First-principles data

hybrid DFT (HSE06) predicts that the Ge_Si–B_C center in 4H-silicon carbide (most stable configuration of each charge state) (remark: not checked against measurements) has a CTL (0/-1) referenced to the valence band edge, cell volume changed hydrostatically by -1.5% of 0.707 eV, a CTL (0/-1) referenced to the valence band edge, cell volume changed hydrostatically by +1.5% of 0.685 eV, a Fermi level above EV at which the stable charge state changes between 0 and -1, with -2% biaxial strain in the (001) plane of 0.739 eV, a Fermi level above EV at which the stable charge state changes between 0 and -1, with +2% biaxial strain in the (001) plane of 0.559 eV, a thermodynamic transition level (0/-1) relative to the valence band maximum, uniaxial stress along [100] giving -1% strain, energetically preferred orientation of 0.714 eV and a thermodynamic transition level (0/-1) relative to the valence band maximum, uniaxial stress along [100] giving +1% strain, energetically preferred orientation of 0.687 eV.
hybrid DFT (HSE06) predicts that the C_Si–Al_Si center in alpha-quartz silica (space group P3221) (most stable configuration of each charge state) (remark: the supercell may bias an open shell's anisotropy; not checked against measurements) has a CTL (0/-1) referenced to the valence band edge, cell volume changed hydrostatically by -1.5% of 2.120 eV, a CTL (0/-1) referenced to the valence band edge, cell volume changed hydrostatically by +1.5% of 2.233 eV, a Fermi level above EV at which the stable charge state changes between 0 and -1, with -2% biaxial strain in the (001) plane of 2.035 eV, a Fermi level above EV at which the stable charge state changes between 0 and -1, with +2% biaxial strain in the (001) plane of 2.312 eV, a thermodynamic transition level (0/-1) relative to the valence band maximum, uniaxial stress along [100] giving -1% strain, energetically preferred orientation of 2.148 eV and a thermodynamic transition level (0/-1) relative to the valence band maximum, uniaxial stress along [100] giving +1% strain, energetically preferred orientation of 2.184 eV.
hybrid DFT (HSE06) gives Ga on Al's site next to Si on Al's site in α-Al2O3 (space group R-3c) (in its lowest form at each charge) (remark: its two charges lie on unlike sites or axes; not checked against measurements) a CTL (+1/-1) referenced to the valence band edge, cell volume changed hydrostatically by -1.5% of 7.138 eV, a CTL (+1/-1) referenced to the valence band edge, cell volume changed hydrostatically by +1.5% of 6.872 eV, a Fermi level above EV at which the stable charge state changes between +1 and -1, with -2% biaxial strain in the (001) plane of 7.295 eV, a Fermi level above EV at which the stable charge state changes between +1 and -1, with +2% biaxial strain in the (001) plane of 6.500 eV, a thermodynamic transition level (+1/-1) relative to the valence band maximum, uniaxial stress along [100] giving -1% strain, energetically preferred orientation of 7.055 eV and a thermodynamic transition level (+1/-1) relative to the valence band maximum, uniaxial stress along [100] giving +1% strain, energetically preferred orientation of 6.915 eV.
hybrid DFT (HSE06) gives the S_O–Lu_Hf center in monoclinic hafnium oxide (space group P21/c) (most stable configuration of each charge state) (remark: not checked against measurements) a CTL (+1/-1) referenced to the valence band edge, cell volume changed hydrostatically by -1.5% of 2.288 eV, a CTL (+1/-1) referenced to the valence band edge, cell volume changed hydrostatically by +1.5% of 2.405 eV, a Fermi level above EV at which the stable charge state changes between +1 and -1, with -2% biaxial strain in the (001) plane of 2.557 eV, a Fermi level above EV at which the stable charge state changes between +1 and -1, with +2% biaxial strain in the (001) plane of 2.238 eV, a Fermi level above EV at which the stable charge state changes between +1 and -1, at -1% strain under uniaxial stress along [100] of 2.308 eV and a Fermi level above EV at which the stable charge state changes between +1 and -1, at +1% strain under uniaxial stress along [100] of 2.386 eV.